Simulation summary

We ran vdW-DF-cx on Ba2Nb2O7 [C2/m] (remark: doubtful: it includes the strain energy of another functional's geometry) and found that its heat of formation is -3.10 eV atom⁻¹.
We ran r2SCAN+D3(BJ) on HfSSe7Sn3 [P3m1, No. 156] (under biaxial strain of +2.4% in the (0001) plane) and found that its lowest q = 0 optical phonon frequency ν_opt (minus sign if imaginary) is 14.93 cm^-1.
We ran r2SCAN+SOC on CdPb2SSeTe [Cm, No. 8] (remark: doubtful: it includes the strain energy of another functional's geometry) and found that its energy of mixing ΔE_mix (reference states: Pb2CdSe2Te and Pb2CdS2Te, both in space group P3m1) is 2.808 meV/atom.
When Nb2CuGe (niobium copper germanide) [P4/mmm, No. 123] is calculated with r2SCAN meta-GGA, the volumetric mass density is 8.588 g/cm^3, the average distance from each atom to its closest neighbor is 2.774 Å, the cell parameter a is 3.923 Å, the lattice parameter c is 4.046 Å and the mean distance d_avg of the 12 nearest atoms from the Nb site is 2.803 Å.
We ran HSE06 hybrid DFT on B-type O3Y2 (under uniaxial strain of +1.5% in the [100] direction) and found that its theoretical lowest direct band-gap energy E_dir is 5.828 eV, its strain energy E_s is 1.309 meV/atom and its stress along the uniaxial loading direction (positive for tension) is 2.056 GPa. In the lab, unstrained O3Y2 (Ia-3) shows a band gap of 5.6 eV (approximate).
We ran r2SCAN meta-GGA on Ag2GeMgSe4 [I-4, No. 82] (under uniaxial strain of +1.6% in the [100] direction) and found that its strain energy E_s is 0.548 meV/atom and its stress along the uniaxial loading direction (positive for tension) is 0.434 GPa.
When Sr2FeTaO6 (strontium iron tantalum oxide) [Fm-3m, No. 225] is calculated with DFT (PBEsol) (remark: not the ground state), the heat of formation is -2.66 eV atom⁻¹.
When Ti2RuZn [P4/mmm] (+2% uniaxial strain along [001], other dimensions held) is calculated with HSE06 hybrid DFT, the lowest q = 0 optical phonon frequency ν_opt (minus sign if imaginary) is 150.4 cm^-1.
When the Ba-Bi compound Ba3Bi2 [P-3m1, No. 164] is calculated with PBEsol+D3(BJ), the heat of formation is -0.95 eV atom⁻¹.
We ran DD-RSH-CAM on zinc-blende AlAs [F-43m, No. 216] (biaxially strained by +1.5% in the (001) plane, cell otherwise fixed) and found that its theoretical lowest direct band-gap energy E_dir is 2.529 eV. When unstrained AlAs (zincblende, F-43m) is measured, the smallest direct gap is 3.03 eV (300 K, excitonic gap, high impurity content, photoluminescence).
We ran r2SCAN meta-GGA on MoAlGe (molybdenum aluminum germanide) [P3_212, No. 153] (fixed MoSiGe cell) and found that its average distance from each atom to its closest neighbor is 2.601 Å and its mean distance d_avg of the 10 nearest atoms from the Al site is 2.667 Å.
When ordered In0.25Al0.75As0.25Sb0.75 [Amm2, No. 38] is calculated with rev-vdW-DF2, the lowest q = 0 optical phonon frequency ν_opt (minus sign if imaginary) is 44.30 cm^-1.
When La2MnO2 (lanthanum manganese oxide) [I4/mmm, No. 139] is calculated with r2SCAN+SOC (remark: not the ground state), the DOS within ~0.2 eV of E_F is 0.554 states/eV per atom, the maximum site-projected spin moment is 4.416 μB and the maximum on-site orbital magnetic moment (absolute value) is 0.004 μB.
We ran PBEsol+SOC on the Nb-Mn-Ir-Ni compound NbMnIrNi [Pmmm, No. 47] and found that its DOS within ~0.2 eV of E_F is 0.844 states/eV per atom, its maximum site-projected spin moment is 2.566 μB and its maximum on-site orbital magnetic moment (absolute value) is 0.037 μB.
When Sr2BeN2 [I4/mmm] is calculated with r2SCAN meta-GGA, the cell parameter a is 3.815 Å, the lattice parameter c is 11.84 Å, the volumetric mass density is 4.093 g/cm^3 and the average distance from each atom to its closest neighbor is 1.955 Å.
When GaB3N4 [P-43m] is calculated with PBEsol+D4, the bulk modulus B_0 is 322 GPa.